Ti3GeN4O2 in P1, No. 1 | GGA-PBEsol | formation energy referenced to the Cmc21 phases of Ti2N2O and Ge2N2O: 30.56 meV atom⁻¹